Computed values

r2SCAN+rVV10 with HSE06 band edges gives P on the As site (P_As) in Sr3Si2As4 [No. 15] (site 8f at 0.25 0.2 0.28, in the growth that favours it most) a formation energy with Fermi level at valence band top (charge 0) of 0.01 eV.
r2SCAN+rVV10 with HSE06 band edges predicts that C on the Sb site (C_Sb) in Ca5Ga2Sb6 [No. 55] (site 4g at 0.16 0.82 0, in the growth that favours it most) has a formation energy with Fermi level at valence band top (charge 0) of 3.40 eV and a formation energy with Fermi level at valence band top (charge -1) of 3.41 eV.
r2SCAN with HSE06 band edges gives Ni on the Mg site (Ni_Mg) in olivine-type Mg2SiS4 (site 4a at 0 0 0, in the growth that favours it most) a formation energy with Fermi level at valence band top (charge +2) of -0.63 eV, a formation energy with Fermi level at valence band top (charge +1) of -0.60 eV, a formation energy with Fermi level at valence band top (charge 0) of 0.15 eV, a formation energy with Fermi level at valence band top (charge -1) of 3.39 eV and a formation energy with Fermi level at valence band top (charge -2) of 7.15 eV.
r2SCAN with HSE06 band edges gives C on the Bi site (C_Bi) in half-Heusler DyPdBi (in the growth that favours it most) a formation energy with Fermi level at valence band top (charge 0) of 4.43 eV and a formation energy with Fermi level at valence band top (charge -1) of 4.44 eV.